Calculated properties

DFT-PBEsol gives CaPdZnGa2 (I-4m2) a lowest ω_opt(Γ) (< 0 if imaginary) of 57.56 cm⁻¹, a basal-plane ρ_e-ph at 300 K of 18.46 μΩ·cm, a ρ_ph(300 K) along c of 18.08 μΩ·cm, an electron-phonon coupling constant λ of 0.593 and an electron mean free path (EMFP) at 300 K of 5.636 nm.